Q: What does RPBE give for diffusion of the Si vacancy along the coincidence interface of tetragonal MoSi2(110) with Ti(0001) (4:9 surface cells in registry, relative rotation 0.1°, titanium strained by 2.8% and 2.5%) (remark: the same calculation in r2SCAN missed its lab check; an idealized interface)?
A: The migration barrier in the easiest direction minus the bulk's, plus the segregation energy is 0.26 eV.

Task: estimate the r2SCAN+rVV10 result for diffusion of the pair of substitutional S and a vacancy on Si sites along the coincidence interface of tetragonal MoSi2(110) with two sheets of graphene (surface cell ratio 4:13, relative rotation 13.9°, residual graphene strain 2.1% / 1.8%) (remark: the same calculation in r2SCAN missed its lab check; an idealized interface; may be too low, as the bulk's cell is small).
Answer: migration barrier in the easiest direction minus the bulk's, plus the segregation energy -2.34 eV